Calculated properties

crystal; space group; functional; result
WMo₂S₅Se; #156; HSE06+D3(BJ); heat of formation -1.00 eV/atom
In5AlP6; P3m1; GFN1-xTB (tight binding); "Voigt–Reuss–Hill shear modulus 26.08 GPa; VRH-averaged elastic modulus E 69.36 GPa; elastic constant C11 103.5 GPa; elastic constant C12 51.23 GPa; elastic constant C13 43.08 GPa; elastic constant C33 130.3 GPa"